First-principles data

Compound; Space group; Theory; Result
VCrMnO₄; Imma; r²SCAN+U shifted to the HSE06 gap; "long-wavelength limit of the optical refractive index n∞ 2.11; high-frequency dielectric constant 4.45; index of refraction at 589 nm 2.19; long-wavelength birefringence 0.111; birefringence Δn at 589 nm 0.185; νd 13"
Se2IBr; C2/c; r²SCAN+rVV10 shifted to the HSE06 gap; "long-wavelength limit of the optical refractive index n∞ 3.54; high-frequency dielectric constant 12.5; index of refraction at 589 nm 3.94; long-wavelength birefringence 2.545; birefringence Δn at 589 nm 4.080; absorption threshold for vertical transitions at α = 1 μm⁻¹ 1.16 eV"
MoSmO₄; C2/c; r²SCAN+U shifted to the HSE06 gap; "long-wavelength limit of the optical refractive index n∞ 2.26; high-frequency dielectric constant 5.09; index of refraction at 589 nm 2.36; long-wavelength birefringence 0.126; birefringence Δn at 589 nm 0.145; absorption threshold for vertical transitions at α = 1 μm⁻¹ 2.25 eV"
C₃H₁₄N₂O₁₁S₂U; P1̄; r²SCAN+rVV10 shifted to the HSE06 gap; "long-wavelength limit of the optical refractive index n∞ 1.65; high-frequency dielectric constant 2.74; index of refraction at 589 nm 1.67; long-wavelength birefringence 0.065; birefringence Δn at 589 nm 0.063; νd 46"
Gd3CuSnS7; P63; r²SCAN shifted to the HSE06 gap; "long-wavelength limit of the optical refractive index n∞ 2.61; high-frequency dielectric constant 6.82; index of refraction at 589 nm 2.80; long-wavelength birefringence 0.034; birefringence Δn at 589 nm 0.056; absorption threshold for vertical transitions at α = 1 μm⁻¹ 2.76 eV"
UO₈I₂; P2₁/c; r²SCAN shifted to the HSE06 gap; "long-wavelength limit of the optical refractive index n∞ 1.98; high-frequency dielectric constant 3.91; index of refraction at 589 nm 2.03; long-wavelength birefringence 0.166; birefringence Δn at 589 nm 0.188; νd 27"
Np₂CeRb₃S₆; C2/m; r²SCAN+rVV10 shifted to the HSE06 gap; "long-wavelength limit of the optical refractive index n∞ 2.25; high-frequency dielectric constant 5.05; index of refraction at 589 nm 2.62; long-wavelength birefringence 0.337; birefringence Δn at 589 nm 0.902; absorption threshold for vertical transitions at α = 1 μm⁻¹ 1.82 eV"
RhCuTlCl₆; C2; r²SCAN+rVV10 shifted to the HSE06 gap; "long-wavelength limit of the optical refractive index n∞ 2.14; high-frequency dielectric constant 4.58; index of refraction at 589 nm 2.63; long-wavelength birefringence 0.075; birefringence Δn at 589 nm 0.496; absorption threshold for vertical transitions at α = 1 μm⁻¹ 1.98 eV"